crystal & symmetry & method & result \\
\hline
CeB$_{3}$H$_{12}$ & Fm$\bar{3}$c & r²SCAN & average Bader charge of Ce 2.07 e; average Bader charge of B 1.80 e; average Bader charge of H -0.62 e \\
Ga$_3$TiV$_2$ & #65 & r²SCAN & average Bader charge of Ti 1.06 e; average Bader charge of V 0.59 e; average Bader charge of Ga -0.74 e \\
HfIr$_2$SrZr & #119 & r²SCAN & average Bader charge of Sr 1.35 e; average Bader charge of Hf 1.44 e; average Bader charge of Zr 1.47 e; average Bader charge of Ir -2.13 e \\
K$_2$P$_2$S$_7$V & #12 & r²SCAN+rVV10 & average Bader charge of K 0.85 e; average Bader charge of V 1.55 e; average Bader charge of P 1.51 e; average Bader charge of S -0.90 e \\
Fe$_2$NaO$_{12}$P$_3$Zn & #19 & r²SCAN+U & average Bader charge of Na 0.91 e; average Bader charge of Zn 1.43 e; average Bader charge of Fe 2.01 e; average Bader charge of P 3.89 e; average Bader charge of O -1.50 e \\
AlBa$_4$Zn$_5$ & #107 & r²SCAN & average Bader charge of Ba 0.97 e; average Bader charge of Zn -0.78 e; average Bader charge of Al 0.06 e \\
C6H26N4O10S2 & P-1 & r²SCAN+rVV10 & average Bader charge of C 0.29 e; average Bader charge of H 0.34 e; average Bader charge of O -1.40 e; average Bader charge of N -1.17 e; average Bader charge of S 4.05 e \\
GeSe$_2$Y$_3$ & #164 & r²SCAN & average Bader charge of Y 1.74 e; average Bader charge of Ge -2.11 e; average Bader charge of Se -1.56 e \\